Simulation summary

PBEsol gives CaMnFeP$_2$ (space group I$\bar{4}$m2, no. 119) (+2% biaxial strain in the (001) plane, other dimensions held) an average nearest-neighbour interatomic distance of 2.382 angstrom, a minimum first-shell distance around P of 2.207 angstrom and a longest P–neighbour distance in the first coordination sphere of 2.207 angstrom.
PBE gives cubic perovskite strontium titanate (+2.4% biaxial strain in the (001) plane, other dimensions held) an average nearest-neighbour interatomic distance of 2.159 angstrom, a minimum first-shell distance around Ti of 1.971 angstrom and a longest Ti–neighbour distance in the first coordination sphere of 2.018 angstrom.
PBEsol predicts that a sheet of CuSnO2 (+0.75% biaxial strain in its plane) has an average nearest-neighbour interatomic distance of 2.009 angstrom, a vertical distance between the top and bottom atoms of 1.505 angstrom, a minimum first-shell distance around Cu of 1.933 angstrom and a longest Cu–neighbour distance in the first coordination sphere of 1.933 angstrom.
PBE predicts that Ti$_4$C$_3$ (space group R$\bar{3}$m, no. 166) (on the lattice of Al4C3) has an average nearest-neighbour interatomic distance of 2.011 angstrom and an average first-shell bond length around the Ti site of 2.012 angstrom.
PBEsol predicts that a free-standing 2D crystal of ordered FeS$_{0.5}$Se$_{0.5}$ (+3% uniaxial strain along a shortest lattice vector, other dimensions held) has an average nearest-neighbour interatomic distance of 2.172 angstrom, a vertical distance between the top and bottom atoms of 2.737 angstrom, a minimum first-shell distance around Fe of 2.132 angstrom and a longest Fe–neighbour distance in the first coordination sphere of 2.613 angstrom.
PBE gives In$_4$AsN$_3$ (space group P$\bar{4}$3m, no. 215) (+1.5% uniaxial strain along [001], other dimensions held) an average nearest-neighbour interatomic distance of 2.290 angstrom, a minimum first-shell distance around As of 2.530 angstrom and a longest As–neighbour distance in the first coordination sphere of 2.530 angstrom.
PBE gives ordered Sn$_{0.5}$Ge$_{0.25}$Si$_{0.25}$ (space group R3m, no. 160) (+2.4% uniaxial strain along [11-20], other dimensions held) an average nearest-neighbour interatomic distance of 2.627 angstrom, a minimum first-shell distance around Ge of 2.591 angstrom and a longest Ge–neighbour distance in the first coordination sphere of 2.697 angstrom.
PBE gives BaCaTi2O6 (space group P4mm) (+2% uniaxial strain along [110], other dimensions held) an average nearest-neighbour interatomic distance of 2.039 angstrom, a minimum first-shell distance around Ca of 2.481 angstrom and a longest Ca–neighbour distance in the first coordination sphere of 2.846 angstrom.
PBE gives a sheet of ZnSnO2 an average nearest-neighbour interatomic distance of 2.081 angstrom, a vertical distance between the top and bottom atoms of 1.583 angstrom, a cell length a of 3.935 angstrom and a mean bond length between the Zn site and its 4 nearest neighbours of 2.019 angstrom.
PBEsol predicts that Ga$_2$NAs (space group P$\bar{4}$m2, no. 115) (+2.25% shear strain between [100] and [001]) has an average nearest-neighbour interatomic distance of 2.129 angstrom, a minimum first-shell distance around As of 2.357 angstrom and a longest As–neighbour distance in the first coordination sphere of 2.379 angstrom.
PBE+D3(BJ) predicts that Bi$_2$OSCl$_2$ (space group P$\bar{4}$m2, no. 115) (on the lattice of Bi2OSBr2) has an average nearest-neighbour interatomic distance of 2.803 angstrom and a mean bond length between the Cl site and its 13 nearest neighbours of 3.510 angstrom.
PBE gives ordered Ti$_{0.5}$Zr$_{0.5}$O$_2$ (space group Cmmm, no. 65) (on the lattice of TiGeO4) an average nearest-neighbour interatomic distance of 1.909 angstrom and a mean bond length between the Zr site and its 6 nearest neighbours of 2.007 angstrom.
r²SCAN+D3(BJ) predicts that ordered In$_{0.75}$Ga$_{0.25}$Se$_{0.75}$S$_{0.25}$ (space group P3m1, no. 156) (+4.5% shear strain between [1-100] and [0001]) has an average nearest-neighbour interatomic distance of 2.567 angstrom, a minimum first-shell distance around In of 2.531 angstrom and a longest In–neighbour distance in the first coordination sphere of 2.784 angstrom.
PBE gives Cd2ZnS2Se (space group P3m1) (+4.5% shear strain between [0001] and [1-100]) an average nearest-neighbour interatomic distance of 2.510 angstrom, a minimum first-shell distance around Zn of 2.467 angstrom and a longest Zn–neighbour distance in the first coordination sphere of 2.487 angstrom.
PBE gives ordered CoGe$_{0.5}$Si$_{0.5}$ (space group P2$_1$, no. 4) (+1% uniaxial strain along [010], other dimensions held) an average nearest-neighbour interatomic distance of 2.345 angstrom, a minimum first-shell distance around Si of 2.324 angstrom and a longest Si–neighbour distance in the first coordination sphere of 2.856 angstrom.
r2SCAN gives HfZr2TiO8 (space group P2) (+1.5% shear strain between [010] and [001]) an average nearest-neighbour interatomic distance of 2.005 angstrom, a minimum first-shell distance around Hf of 2.019 angstrom and a longest Hf–neighbour distance in the first coordination sphere of 2.148 angstrom.